Q: What does DFT-PBEsol give for LaCo2B2 (space group I4/mmm) (+1.6% biaxial strain in the (001) plane, other dimensions held)?
A: The average DOS within approximately ±0.2 eV of the Fermi level is 0.445 states/eV per atom, the energy difference ΔE with respect to the unstrained lattice is 8.034 meV/atom and the direction-averaged in-plane stress σip (positive for tension) is 6.090 GPa.

Q: What does DFT-PBE give for ZrTi2Mo3N6 (space group No. 156)?
A: The ΔHf is -0.9 eV per atom.

Task: estimate the DFT (LDA) result for MgZn4S4Se (space group No. 160) (uniaxially strained by +0.75% along [1-100]).
Answer: average Poisson strain -0.231 %

Q: What does PBE+D3 give for a sheet of La2TeI2?
A: The vacuum work function is 3.7 eV.

Task: estimate the PBE+D3(BJ) result for V2Sn3S8Se2 (space group P3m1) (+3% biaxial strain in the (0001) plane).
Answer: net spin moment 0.1 μB per atom

Task: estimate the r²SCAN+rVV10 result for H4FeMnO4 (space group P2/m) (remark: not the ground state; doubtful: it includes the strain energy of another functional's geometry).
Answer: ΔHf -1.3 eV per atom

Q: What does DFT-PBE give for cubic perovskite YAlO3?
A: The ΔHf is -3.2 eV per atom.
Experimentally, YAlO3 (perovskite, Pnma) has a formation enthalpy of -1813.4 kJ/mol, or -3.7589 eV/atom (298 K).

Q: What does WC give for YScN2 (space group No. 123)?
A: The ΔHf is -1.9 eV per atom.